Task: estimate the r2SCAN+rVV10//rev-vdW-DF2 result for the CHCHCC* fragmentation step giving CHCC* + CH* on an Ru(10-15) slab (remark: the same calculation in rev-vdW-DF2 missed its lab check).
Answer: activation barrier from the adsorbed reactant 1.04 eV

Task: estimate the rev-vdW-DF2 result for the reaction IrF* → Ir* + F* on Ir(111) precovered with 3.9 CO per nm² (A = 1.03 nm²) (remark: this method missed its lab check on clean surfaces' barriers; the top lies below the separated reactants or products).
Answer: activation barrier from the adsorbed reactant 1.26 eV, reverse activation barrier from the separately adsorbed products -0.13 eV and energy of the transition state less that on the clean surface, both relative to the gas 0.29 eV

Q: What does optB88-vdW//rev-vdW-DF2 give for the reaction CH3C(O)2CHC(C)O* → CH3C(O)2CC(C)O* + H* on Mo(110) (remark: the same calculation in rev-vdW-DF2 missed its lab check)?
A: The activation barrier from the adsorbed reactant is 1.41 eV.

Task: estimate the RPBE//rev-vdW-DF2 result for the decomposition of surface-bound N2H4 to surface-bound NH2NH and H on Rh(111) with 4.0 coadsorbed NH per nm² (A = 1.01 nm²).
Answer: activation barrier from the adsorbed reactant 1.08 eV, reverse activation barrier from the separately adsorbed products 0.99 eV and energy of the transition state less that on the clean surface, both relative to the gas 0.39 eV

Task: estimate the optB88-vdW//rev-vdW-DF2 result for the reaction CHCHCHCC* → CHCHCC* + CH* on Al-terminated Al3Ta(110) (remark: the same calculation in rev-vdW-DF2 missed its lab check).
Answer: activation barrier from the adsorbed reactant 1.75 eV

Q: What does rev-vdW-DF2 give for the dissociation step SiCl2SiCl3(a) → SiCl3(a) + SiCl2(a) on the Si-terminated C49-TiSi2(021) slab (bulk cell with a < c < b) (remark: this method missed its lab check)?
A: The activation barrier from the adsorbed reactant is 0.55 eV.

Q: What does RPBE//rev-vdW-DF2 give for CF3C(O)CC(CF3)O(ads) → CF2C(O)CC(CF3)O(ads) + F(ads) on the Cu(111) surface?
A: The activation barrier from the adsorbed reactant is 1.16 eV.

Task: estimate the RPBE//rev-vdW-DF2 result for Mo(CO)3* → Mo(CO)2* + CO* on Si-terminated tetragonal MoSi2(112).
Answer: activation barrier from the adsorbed reactant 0.84 eV

Q: What does optB88-vdW//rev-vdW-DF2 give for the Ti(NH3)I*-to-Ti(NH2)(HI)* step over the N/Ti-terminated TiN(100) facet (remark: the same calculation in rev-vdW-DF2 missed its lab check; the barrier may be too low, as DFT didn't follow the whole path)?
A: The activation barrier from the adsorbed reactant is 2.26 eV.